Calculated properties

With r2SCAN meta-GGA, we obtain for CaPd2Au3 (space group P6/mmm) a reflectivity for light of wavelength 450 nm of 51 %, a reflectivity for light of wavelength 550 nm of 50 %, a reflectivity for light of wavelength 633 nm of 57 % and a reflectivity for light of wavelength 650 nm of 57 %. With r2SCAN meta-GGA, we obtain for monoclinic BaYF5 (space group C2/c) an electron effective mass m* of 3.00 m₀. Calculations on monoclinic HfZr4Rh (space group C2/m) with r2SCAN meta-GGA yield a formation energy of -0.25 eV/atom. Calculations on tetragonal AgI (space group P4/nmm) with r2SCAN+SOC yield a magnitude of the valence-band spin splitting of 0.00 meV, a valence-band spin-splitting constant of 0.00 eV Å, a spin splitting of the conduction band of 0.00 meV and a k-linear conduction-band spin-splitting coefficient of 0.00 eV Å. Calculations on monoclinic Hf6C3ON2 (space group C2/m) with r2SCAN meta-GGA yield a Hf–C nearest-neighbor distance of 2.23 Å, a Hf–N nearest-neighbor distance of 2.29 Å and a Hf–O nearest-neighbor distance of 2.36 Å. With r2SCAN meta-GGA, we obtain for trigonal Ti3NbZn8 (space group P3m1) a NN Zn–Zn separation of 2.43 Å, a Nb–Zn nearest-neighbor distance of 2.90 Å and a Ti–Zn nearest-neighbor distance of 2.90 Å. Calculations on Rh2IrZn8 (space group Immm) with r2SCAN meta-GGA yield a reflectivity for light of wavelength 450 nm of 48 %, a reflectivity for light of wavelength 550 nm of 52 %, a reflectivity for light of wavelength 633 nm of 56 % and a reflectivity for light of wavelength 650 nm of 56 %. Calculations on La2CrNpS6 (space group P21/c) with r2SCAN meta-GGA yield a Cr quadrupolar coupling magnitude of 5.84 MHz and a highest ν_NQR(Cr) of 3.00 MHz. Calculations on Cr3BO6 (space group Pnma) with r2SCAN+U shifted to the HSE06 gap yield a direct absorption onset at α = 1 μm⁻¹ of 4.26 eV, a calculated blueshift of the absorption onset from the bandgap of 0.03 eV, a direct absorption onset at α = 10 μm⁻¹ of 4.62 eV, an optical absorption coefficient for vertical transitions at a wavelength of 589 nm of 0.00 per μm and a limiting efficiency of a 0.5-micrometre-thick solar cell based on the direct absorption spectrum of 0.0 %. With r2SCAN+rVV10, we obtain for monoclinic NbSe2S (space group P21/m) an interband contribution to ε_2 at 0.5 eV of 23, an interband contribution to ε_2 at 0.75 eV of 11, an interband contribution to ε_2 at 1 eV of 7.8, an interband contribution to ε_2 at 1.25 eV of 4.9, an interband contribution to ε_2 at 1.5 eV of 4.0 and an interband contribution to ε_2 at 2 eV of 5.7. With r2SCAN meta-GGA, we obtain for Mg15Cu (space group P-6m2) a 11 component of the elastic stiffness tensor in Voigt notation of 71.3 GPa, a 12 component of the elastic stiffness tensor in Voigt notation of 31.2 GPa, a 13 component of the elastic stiffness tensor in Voigt notation of 24.4 GPa, a 33 component of the elastic stiffness tensor in Voigt notation of 77.5 GPa and a 44 component of the elastic stiffness tensor in Voigt notation of 25.2 GPa. With r2SCAN meta-GGA, we obtain for double perovskite Ba2CaTeO6 a shear modulus of 71.8 GPa, a Young's modulus E of 179 GPa, a Poisson's ratio ν of 0.25, a D_calc of 6.01 g/cm³, a bulk modulus of 118 GPa and a universal anisotropy factor A_U of 0.08. In experiments on it, the density is 6.04 g/cm³ (perovskite-type, X-ray density). Calculations on tetragonal PrCoSi (space group P4/nmm) with r2SCAN meta-GGA (remark: 4f moments left out) yield a relative change in magnetic moment per unit volumetric strain, (dM/M)/(dV/V) of 0.05. With r2SCAN+rVV10, we obtain for tetragonal KMnBi (space group P4/nmm) a Mn quadrupolar coupling magnitude of 8.45 MHz, a highest ν_NQR(Mn) of 2.54 MHz, a zz component of the Bi electric-field-gradient tensor in its principal axis system of 1.47 ×10²¹ V/m², an EFG asymmetry (Bi) of 0.00, a Bi quadrupolar coupling magnitude of 15.0 MHz and a highest ν_NQR(Bi) of 2.50 MHz. With r2SCAN meta-GGA, we obtain for BaPr2Sc2O7 (space group P42/mnm) a Sc quadrupolar coupling magnitude of 12.7 MHz and a highest ν_NQR(Sc) of 2.68 MHz. Calculations on triclinic AgCN4H4 (space group P-1) with r2SCAN+rVV10 yield a B_0 of 32 GPa. With r2SCAN meta-GGA, we obtain for trigonal YScCu2Sn2 (space group P3m1) a Cu–Sn nearest-neighbor distance of 2.65 Å, a Sc–Cu nearest-neighbor distance of 2.81 Å and an Y–Cu nearest-neighbor distance of 2.88 Å. With r2SCAN+rVV10 shifted to the HSE06 gap, we obtain for RbMo2O2F9 (space group P2/c) a direct absorption onset at α = 1 μm⁻¹ of 5.53 eV, a calculated blueshift of the absorption onset from the bandgap of 0.07 eV, a direct absorption onset at α = 10 μm⁻¹ of 6.32 eV, an optical absorption coefficient for vertical transitions at a wavelength of 589 nm of 0.00 per μm and a limiting efficiency of a 0.5-micrometre-thick solar cell based on the direct absorption spectrum of 0.0 %. Calculations on monoclinic Ca2MnZrO6 (space group P21/c) with r2SCAN+U yield a dE_g/dP of 33.7 meV/GPa, a calculated ∂E_g/∂(ln V) of -6.08 eV, a calculated derivative of the smallest direct gap with respect to ln V of -6.47 eV, a relative change in magnetic moment per unit volumetric strain, (dM/M)/(dV/V) of 0.45 and a bulk modulus of 180 GPa. With r2SCAN meta-GGA, we obtain for AcNpO4(OH)2 (space group P-1) an E above hull of 23 meV per atom, an energy of cohesion of 5.43 eV/atom, a D_calc of 6.76 g/cm³ and an E_form (SOC) of -2.501 eV/atom. Calculations on tetragonal CaY4Ag5 (space group P4/mmm) with r2SCAN meta-GGA yield a cell volume per atom of 24.1 Å³/atom. Calculations on Fr2BaZn3F12 (space group R-3m) with r2SCAN meta-GGA yield a zz component of the Fr electric-field-gradient tensor in its principal axis system of -10.9 ×10²¹ V/m², an EFG asymmetry (Fr) of 0.00, a zz component of the Ba electric-field-gradient tensor in its principal axis system of 8.37 ×10²¹ V/m², an EFG asymmetry (Ba) of 0.00, a Ba quadrupolar coupling magnitude of 47.8 MHz and a highest ν_NQR(Ba) of 23.9 MHz. Calculations on Na2MgAlF7 weberite with r2SCAN meta-GGA yield a per-atom electron population of the occupied Al(3p) states of 0.5, a normalized first moment of the occupied Al 3p projected density of states about the VBM of -2.81 eV, a per-atom electron population of the occupied F(2p) states of 5.8 and a normalized first moment of the occupied F 2p projected density of states about the VBM of -1.39 eV. With r2SCAN meta-GGA, we obtain for tetragonal Ca2RhPd3Sn4 (space group P-4m2) a real dielectric function ε_1(633 nm) of -11 and an imaginary permittivity ε″ at 633 nm of 13.